Formula & System & Functional & Remark & Result \\
\hline
bis(1-dimethylamino-2-methyl-2-propoxo)nickel adsorbed on α-cristobalite SiO2(101) with 4.9 single silanols per nm² & coverage 0.61 per nm², intact & r2SCAN+rVV10 & - & closest H···O hydrogen-bonding contact, surface O-H as donor 1.52 Å; largest change in C-O bond length on adsorption 0.023 Å; largest change in Ni-N bond length on adsorption 0.019 Å; largest change in Ni-O bond length on adsorption 0.017 Å \\
Si(OMe)4 adsorbed on hydroxylated α-Al2O3(0001), with 15.3 bridging OH per nm² & coverage 0.73 per nm², intact & r2SCAN+rVV10 & - & closest H···O hydrogen-bonding contact, surface O-H as donor 2.00 Å; largest change in Si-O bond length on adsorption 0.014 Å; largest change in C-O bond length on adsorption 0.011 Å \\
BuNH2 adsorbed on TiN(111), with a full layer of O in the places of the next N, and H on one O in three & coverage 1.08 per nm², intact & r2SCAN+rVV10 & an idealized termination; at best metastable, as a reacted form is lower in r2SCAN+rVV10 & minimum H-bond length, surface O-H···N (H···acceptor distance) 1.42 Å; largest change in C-N bond length on adsorption 0.014 Å \\
NMe3 adsorbed on β-Si3N4(0001) with 6.0 NH2 and 6.0 NH per nm² & coverage 0.67 per nm², intact & r2SCAN+rVV10 & - & closest H···N hydrogen-bonding contact, surface N-H as donor 2.23 Å \\
SF$_4$ on a Si(100)-(2×1) slab whose dimers each hold one OH and one H, with all OH on the same side of the row & coverage 0.85 per nm², intact & r2SCAN+rVV10 & at best metastable, as a reacted form is lower in r2SCAN+rVV10 & minimum H-bond length, surface O-H···F (H···acceptor distance) 1.83 Å; largest change in S-F bond length on adsorption 0.094 Å \\
pyridine adsorbed on 4H-SiC(0001), with one OH on each top Si atom & coverage 1.02 per nm², intact & r2SCAN+rVV10 & an idealized termination & minimum H-bond length, surface O-H···N (H···acceptor distance) 1.75 Å \\